Simulation summary

| compound | case | method | remark | transition level above valence band of Si (0/-1) [eV] |
|---|---|---|---|---|
| substitutional B on the Si site with added H near the Si3N4/Si(001) interface | distance from interface 1 into the Si: 9.3 Å | HSE06 | one site in one model; one charge is only metastable; this method missed its lab check | 1.28 |
| interstitial Si near the interface of SiO2 on Si(001) (model 3) | 5.4 Å on the Si side of interface 1, coordinated by 4 Si at charge +2 and by 4 Si at charge -1 | HISS | one site in one model; one charge is only metastable; the defect moves or rebonds away from this site; the same calculation in HSE06 missed its lab check | 1.49 |